With HSE06 hybrid DFT, we obtain for Ge at the Ga position (Ge_Ga) in tetragonal LaIr₂Ga₂ (space group I4/mmm) (1/10 substitution) a density of states within about 0.4 eV of the Fermi level of 0.352 states/eV per atom.